First-principles data

PdPtZnTe₆ (palladium platinum zinc telluride) in P312 was studied in MS-B86bl (remark: doubtful: it includes the strain energy of another functional's geometry), where its ΔE_f equals -0.30 eV/atom.

Within HSEsol, C28H24N2O4S4 in P-1 (at 1.5 GPa) is found to have a calculated band gap E_g of 1.52 eV.

Within r²SCAN, Al₄Ti₃O₁₂ (aluminum titanium oxide) in R3̄ is found to have a ΔE_f of -3.31 eV/atom.

Within sX-LDA, ordered Cs₀.₅Rb₀.₅Te₀.₅Se₀.₅ in P3m1 (remark: doubtful) is found to have a hole conductivity effective mass (directional harmonic mean) of 1.483 m₀.